Calculated properties

Calculations on MoSr3O6 (space group P-31c, #163) with r2SCAN meta-GGA yield a calculated bandgap of 3.00 eV.
Calculations on TlCaF3 (space group P4/nmm) with HSE06 hybrid DFT yield an E_f of -3.13 eV per atom.
With DFT (PBE), we obtain for Cu8BaAs4 (space group I4/m, #87) a total magnetic moment per atom of 0.00 μB/atom.
With G0W0 from r2SCAN, we obtain for In2Ba7Se6F8 (space group C2/m, #12) a smallest direct quasiparticle gap from G0W0 on top of r2SCAN of 2.79 eV and a direct QP gap minus fundamental QP gap (G_0W_0 from r2SCAN) of 0.00 eV.
Calculations on Mn3O5 (space group P2/c, #13) (double counting: following, kelvin: 600) with PBEsol+DMFT at 600 K yield a relative spectral weight of the magnetic ions at the poorer edge of that gap of 58 %.
Calculations on NiRbCl3 (space group Pm-3m, #221) with r2SCAN+U yield a maximum on-site magnetic moment of 1.65 μ_B, a spontaneous magnetization of 0.00 T and an E(lowest non-FM order) − E(FM) of -127 meV per magnetic atom. In experiments on NiRbCl3 (hexagonal, P63/mmc), the ordered moment is 1.5 μB (for Ni, 4.2 K).
Calculations on Sc5Al2Si (space group Cmcm) with DFT (PBE) yield an E_f of -0.47 eV per atom.
Calculations on AuYH2 (space group Cmcm, #63) with r2SCAN meta-GGA yield a total magnetic moment per atom of 0.00 μB/atom.